Simulation summary

Compound  Space group  System  Theory  Result
tetragonal WBaO4  -  -  r2SCAN  mean surface energy of the equilibrium shape 0.52 J/m²; share of the equilibrium shape on its main form of face 44 %; flatness of the equilibrium shape 1.18; elongation of the equilibrium shape 1; sphericity of the equilibrium shape 0.93; formation energy of a 5 nm particle -2.805 eV per atom
In2Ta3C2  P63/mmc  (0001) slab, slab: large  r2SCAN  adsorption energy of CO by r2SCAN -0.25 eV